Computed values

1. interstitial C close to the interfaces between SiO2 and both polar basal faces of 4H-SiC (model 3), 4.9 Å into the amorphous SiO2 from interface 1, the Si face, (0001), of 4H-SiC against SiO2, bonded to 1 O + 1 Si at charge +2, bonded to 1 O + 2 Si at charge -1: HSE (remark: one site in one model; this method missed its lab check) A_iso(C-13) at the site of maximum spin density, q = -1 44.6 MHz